When O interstitial in amorphous In-Ga-Zn-O (In:Ga:Zn = 1:1:2) (at a site where it rests at charge 0 as a peroxide ion, with O bonded to Ga at 1.97 Å, Ga at 2.05 Å, and O bonded to Ga at 1.92 Å, Zn at 1.95 Å, Fermi level at the conduction band minimum, against ½O2) is calculated with r2SCAN (remark: a learned potential made the glass; not checked against measurements, and a related check on crystals missed; one site in one model; includes a lasting rearrangement of the glass), the E_f (q = -2) is -0.64 eV.
When SiFI(ads) on CoSi(100) with Co/Si termination is calculated with optB88-vdW//rev-vdW-DF2 (remark: the same calculation in rev-vdW-DF2 missed its lab check), the formation energy referenced to gas-phase HF, SiH4, HI and H2 is -3.28 eV.
When the Rh(CH2CHCH2)/Rh(211) adsorption system is calculated with rev-vdW-DF2 (remark: this method missed its lab check), the formation energy w.r.t. Rh(s) + CH4(g) + H2(g) is 1.78 eV.
When amorphous In-Ga-O (In:Ga = 2:1) containing one interstitial N2 molecule (site adjoining a void, optimized at q = 0 to molecular N2, one N with no M–N bond, the other with a 2.48 Å bond to In, ε_F at the CBM, chemical potential from N2 gas) is calculated with HISS (remark: a learned potential made the glass; not checked against measurements; without dispersion; one site in one model), the E_f (q = 0) is 2.77 eV.
We ran RPBE//rev-vdW-DF2 on the CCHCC/Ru(0001) adsorption system (remark: the same calculation in rev-vdW-DF2 missed its lab check) and found that its formation energy (reference species: CH4(g), H2(g)) is 6.14 eV.
We ran rev-vdW-DF2 on CH2CHCHC/γ-TiAl(110) (Al-terminated) (remark: this method missed its lab check) and found that its formation energy (reference species: CH4(g), H2(g)) is 3.93 eV.
We ran rev-vdW-DF2 on CCHCHCHCHC adsorbed on Ir(111) precovered with 5.8 O per nm² (1.03 nm² cell) (remark: this method missed its lab check on clean surfaces) and found that its formation energy (reference species: CH4(g), H2(g)) is 6.44 eV and its change in adsorption energy relative to the clean surface (positive = weaker binding) is 1.14 eV.
When interstitial H near the interface of SiO2 on Si(110) (0.0 Å into the Si from interface 2, bonded to 1 O at charge +1, bonded to 1 Si at charge -1, Fermi level at the VBM of Si, against H2 molecules) is calculated with HSE06 (remark: one site in one model; its depth differs with its charge; not checked against measurements), the E_f (q = +1) is 0.33 eV.
We ran HSE06+D3(BJ) on an O vacancy near the interface between amorphous HfO2 and monolayer WSe2, HfO2 on top (within amorphous HfO2 at 6.3 Å from interface 2, bonded neighbors of site: 3 Hf, E_F − E_V(monolayer WSe2) = 0, vs. molecular O2) (remark: one site in one model; not checked against measurements) and found that its E_f (q = +1) is 5.47 eV and its E_f (q = 0) is 6.81 eV.
We ran HISS on substitutional Cl at the O site in amorphous InGaZnO4 quenched at 270 K/ps (O site originally coordinated by two Ga (1.82, 1.84 Å) and one In (2.31 Å), Fermi level at the CBM, referenced to ½Cl2 and ½O2) (remark: a learned potential made the glass; not checked against measurements; one site in one model; may include the glass's own relaxation) and found that its E_f (q = +1) is 3.08 eV.
We ran HISS on an O vacancy near the interfaces of ZrO2 over SiO2 on Si(001) (2.2 Å into the amorphous SiO2 from interface 1, the upper (001) face of Si against SiO2, at a site bonded to 2 Si, Fermi level at the VBM of Si, against O2 molecules) (remark: one site in one model; not converged with the cell's size; not checked against measurements) and found that its E_f (q = +2) is 7.42 eV and its E_f (q = +1) is 6.80 eV.
When cyclo[CH2CH2CH2CH2CH] adsorbed on Al-terminated Al3Ti(110) is calculated with r2SCAN+rVV10//rev-vdW-DF2 (remark: the same calculation in rev-vdW-DF2 missed its lab check), the formation energy (reference species: CH4(g), H2(g)) is 4.33 eV.
We ran HISS on interstitial O in amorphous Ga-Zn oxide (Ga:Zn = 5:1) (at a site where it rests at charge 0 as a peroxide ion, with O bonded to Ga at 1.93 Å, Ga at 1.95 Å, and O bonded to Ga at 2.02 Å, Ga at 2.04 Å, Fermi level at the conduction band minimum, against ½O2) (remark: a learned potential made the glass; not checked against measurements, and a related check on crystals missed; one site in one model; includes a lasting rearrangement of the glass) and found that its E_f (q = 0) is 0.85 eV and its E_f (q = -2) is -3.65 eV.
When Hf(NH2)Cl2 adsorbed on Hf/N-terminated HfN(100) is calculated with RPBE//rev-vdW-DF2 (remark: the same calculation in rev-vdW-DF2 missed its lab check), the formation energy ΔE_f with respect to solid hafnium and gaseous HCl, NH3 and H2 is -4.47 eV.
We ran r2SCAN+rVV10//rev-vdW-DF2 on SiH2N(C(CH3)(NCH3))(CH3) adsorbed on Si-terminated MnP-type RhSi(011) (axes b < a < c) (remark: the same calculation in rev-vdW-DF2 missed its lab check) and found that its formation energy referenced to gas-phase CH4, NH3, SiH4 and H2 is 1.78 eV.
We ran r2SCAN+rVV10//rev-vdW-DF2 on MoF adsorbed on Mo/Si-terminated tetragonal MoSi2(110) (remark: the same calculation in rev-vdW-DF2 missed its lab check) and found that its formation energy w.r.t. Mo(s) + HF(g) + H2(g) is 0.05 eV.
When AlH2 adsorbed on the Al-terminated RuAl(100) surface is calculated with r2SCAN+rVV10//rev-vdW-DF2 (remark: the same calculation in rev-vdW-DF2 missed its lab check), the formation energy referenced to solid aluminum and H2 gas is -0.37 eV.
When CNH(ads) on TiN(100) with N/Ti termination is calculated with r2SCAN+rVV10//rev-vdW-DF2 (remark: the same calculation in rev-vdW-DF2 missed its lab check), the ΔE_form with CH4, NH3 and H2 gases as the energy reference is 2.98 eV.
When PF adsorbed on Ni/Si-terminated NiSi(111) is calculated with RPBE//rev-vdW-DF2 (remark: the same calculation in rev-vdW-DF2 missed its lab check), the ΔE_form with HF, PH3 and H2 gases as the energy reference is -0.73 eV.
We ran r2SCAN on interstitial H near the interface of Si3N4 on the polar faces of GaN (0.2 Å into the amorphous Si3N4 from interface 2, the N face, (000-1), of GaN against Si3N4, bonded to 1 N at charge +1, bonded to 1 N at charge -1, Fermi level at the VBM of GaN, against H2 molecules) (remark: one site in one model; the H stays a proton, with its electrons on the stack's own atoms; its depth differs with its charge; not checked against measurements) and found that its E_f (q = -1) is 1.86 eV.
When interstitial H near the interface of amorphous HfO2 on amorphous InGaZnO4 (1.0 Å into the amorphous InGaZnO4 from interface 2, bonded to 1 O at charge +1, bonded to 1 Hf + 2 Zn at charge -1, Fermi level at the VBM of amorphous InGaZnO4, against H2 molecules) is calculated with HSE06 (remark: one site in one model; not checked against measurements), the E_f (q = +1) is -3.69 eV and the E_f (q = -1) is 4.47 eV.
When Mo(PhEt) adsorbed on Mo(321) (PhEt: ethylbenzene) is calculated with RPBE//rev-vdW-DF2 (remark: the same calculation in rev-vdW-DF2 missed its lab check), the formation energy w.r.t. Mo(s) + CH4(g) + H2(g) is 8.18 eV.
We ran HSE06 on an oxygen vacancy (V_O) in the vicinity of the β-Ga2O3(-201)/amorphous Al2O3 interface (6.0 Å into the β-Ga2O3 from interface 2, at a site bonded to 4 Ga, Fermi level at the VBM of β-Ga2O3, against O2 molecules) (remark: one site in one model; not checked against measurements) and found that its E_f (q = +2) is -2.05 eV, its E_f (q = +1) is 2.02 eV and its E_f (q = 0) is 4.83 eV.
We ran RPBE//rev-vdW-DF2 on OH adsorbed on the Si-terminated Mo3Si(110) surface (remark: the same calculation in rev-vdW-DF2 missed its lab check) and found that its formation energy (reference species: H2O(g), H2(g)) is -0.53 eV.